Calculated properties

According to PBE+U, FeLiO7Sb2 in C2 has an enthalpy of formation of -1.8 eV/atom.
According to PBEsol, HfScSi4Ti2 in Pm has a D_calc of 5.662 g/cc, a mean nearest-neighbour distance of 2.513 Å, a lattice parameter a of 5.124 Å, a length of lattice vector b of 3.651 Å, a c of 6.765 Å and an interaxial angle β in the conventional cell of 90.31 deg.